1. CuAu8In2 [C2/m]: r2SCAN ħω_p (intraband, unscreened) 7.13 eV, minimum unscreened plasma energy over polarizations 6.47 eV, −ε′/ε″ (633 nm) 1.4, absorptance averaged over the solar spectrum in the opaque limit 22 %, VLT (10 nm film) 35 %, bandwidth of hyperbolic dispersion 0.00 eV